Q: What does r²SCAN+rVV10 give for the band of the wag of CH2 bonded to C and Ru (the higher in wavenumber of 2 such; one mode per cell) at the reacting site after the step O-H* + Ru(EtCp)(dmpd) → O-Ru(dmpd)* + EtCpH (dmpd = 2,4-dimethylpentadienyl) on OH-terminated α-cristobalite SiO2(101) with 4.9 single Si-OH groups per nm² (1.6 nm² cell) (remark: the product may have lower forms)?
A: The share of the named motion in the band is 48 %.